Simulation summary

Ba3Pt3In (#12) by DFT-r2SCAN → Fermi-level density of states g(EF) in the presence of SOC 0.45 per eV per atom
Ac2OsO6 (#14) by DFT-r2SCAN → electron DOS effective mass 8.9 mₑ, Nc at 300 K 6.7e+20 cm⁻³, CB1–CB2 separation within the CBM spin channel 0.49 eV, mh* 6.5 mₑ, valence-band density-of-states effective mass 5.9 mₑ, 300 K effective density of valence-band states NV 3.6e+20 cm⁻³
LiLa2Te4 (#11) by r2SCAN+rVV10 → principal EFG component Vzz at the Li site 0.06 ×10²¹ V/m², η of the EFG at Li 0.44, absolute value of the nuclear quadrupole coupling constant of lithium 0.059 MHz, highest nuclear quadrupole resonance frequency of lithium 0.030 MHz
Ni4CuAl3 (#123) by DFT-r2SCAN → occupation n_3d per Ni atom 9.0, barycentre of the filled part of the Ni 3d band referenced to the Fermi energy -2.20 eV, occupation n_3d per Cu atom 9.7, barycentre of the filled part of the Cu 3d band referenced to the Fermi energy -2.94 eV, occupation n_3p per Al atom 2.4, barycentre of the filled part of the Al 3p band referenced to the Fermi energy -4.53 eV
Sr2UNpO6 (P21/c) by r2SCAN+U → ΔE_hull 15 meV atom⁻¹, crystal density 7.73 g/cm3
S2ICl (#2) by r2SCAN+rVV10 → ΔHf -0.06 eV per atom
Ga2SbP (I-42d) by r2SCAN shifted to the HSE06 gap → calculated optical absorption onset relative to Eg 0.14 eV, optical absorption edge at 10 μm⁻¹ (direct transitions only) 2.54 eV, optical absorption coefficient for vertical transitions at a wavelength of 589 nm 3.1 per μm, ideal solar cell efficiency η (thickness L = 0.5 μm, direct absorption) 25.4 %
Cu8Ga2Al (C2/m) by DFT-r2SCAN → shear modulus μ 47.1 GPa, E-modulus 127 GPa, ν 0.35, crystal density 8.33 g/cm3, hydrostatic bulk modulus 146 GPa, universal anisotropy index (5G_V/GR + KV/KR − 6) 3.5